Calculated properties

According to PBE, Sn5Si6 (No. 15) (under 6 GPa) has a density of states N(E) averaged over approximately EF ± 0.4 eV of 0.431 states/eV per atom. At the PBE+U level, Li3V3NbO8 (No. 12) ((001) plane strained biaxially by -3%) shows a density of states N(E) averaged over approximately EF ± 0.4 eV of 0.121 states/eV per atom, a degree of spin polarisation around EF of -5.34 % and a largest atomic spin magnetic moment of 1.894 Bohr magnetons. At the revPBE level, CoNi3Si8 (Pm-3m) (remark: doubtful) shows a density of states N(E) averaged over approximately EF ± 0.4 eV of 0.180 states/eV per atom. According to PBE, Co5Ru3Si2Ge2 (No. 25) (using the Co5Ni3Si2Ge2 cell parameters) has a density of states N(E) averaged over approximately EF ± 0.4 eV of 1.109 states/eV per atom. At the RPBE level, Fe4Co3Ni (No. 123) (ordered, space group P4/mmm, 33% unlike pairs) shows a density of states N(E) averaged over approximately EF ± 0.4 eV of 0.881 states/eV per atom, a degree of spin polarisation around EF of -65.67 % and a largest atomic spin magnetic moment of 2.802 Bohr magnetons. According to PBE+SOC, Ti5NbN6 (No. 164) has a density of states N(E) averaged over approximately EF ± 0.4 eV of 0.429 states/eV per atom. According to PBEsol, GaB12C2 (No. 166) (-1.2% [0001] uniaxial strain) (remark: doubtful: the average over energy may be far from the value at the Fermi level itself, and can even change the other way) has a density of states N(E) averaged over approximately EF ± 0.4 eV of 0.125 states/eV per atom. At the PBEsol level, WMo2N3 (No. 12) ((001) plane strained biaxially by +2%) shows a density of states N(E) averaged over approximately EF ± 0.4 eV of 0.461 states/eV per atom, an energy difference ΔE with respect to the unstrained lattice of 16.55 meV per atom and an avg. in-plane stress (+ = tension) of 13.19 GPa. At the PBEsol level, Mn2CoNi (No. 47) ((001) plane strained biaxially by -1%) shows a density of states N(E) averaged over approximately EF ± 0.4 eV of 1.259 states/eV per atom, a largest atomic spin magnetic moment of 2.077 Bohr magnetons, an energy difference ΔE with respect to the unstrained lattice of 3.078 meV per atom and an avg. in-plane stress (+ = tension) of -4.853 GPa. At the r2SCAN+rVV10 level, Pt2S2SeTe (No. 156) (remark: doubtful) shows a density of states N(E) averaged over approximately EF ± 0.4 eV of 0.519 states/eV per atom. At the PW91 level, Fe2PtPd (No. 25) shows a density of states N(E) averaged over approximately EF ± 0.4 eV of 0.809 states/eV per atom, a degree of spin polarisation around EF of -45.41 % and a largest atomic spin magnetic moment of 3.002 Bohr magnetons. According to rev-vdW-DF2, Sn8C7Ge (No. 156) ((0001) plane strained biaxially by +0.8%) has a density of states N(E) averaged over approximately EF ± 0.4 eV of 0.128 states/eV per atom and an avg. in-plane stress (+ = tension) of 1.868 GPa. At the PBEsol level, TaWN2 (Pmm2) (+1.5% biaxial strain in the (001) plane, other dimensions held) shows a density of states N(E) averaged over approximately EF ± 0.4 eV of 0.397 states/eV per atom. According to revPBE, nickelskutterudite (NiAs3) has a density of states N(E) averaged over approximately EF ± 0.4 eV of 0.489 states/eV per atom. At the r²SCAN level, V2TaNbO8 (No. 71) (NM calculation) (remark: doubtful) shows a density of states N(E) averaged over approximately EF ± 0.4 eV of 0.855 states/eV per atom. At the PBEsol level, YFe2 (No. 194) (NM calculation) shows a density of states N(E) averaged over approximately EF ± 0.4 eV of 1.706 states/eV per atom and an energy relative to the ferromagnetically initialized state of 147.6 meV per Fe atom.